Simulation summary

According to r²SCAN, ThPtAl4Ge2 in #166 has a volume-normalized absorption cross section of a small nanosphere in water (400–700 nm) of 13 μm²/μm³ and a volume-normalized absorption cross section of a small nanosphere in water (700–1350 nm) of 5.2 μm²/μm³.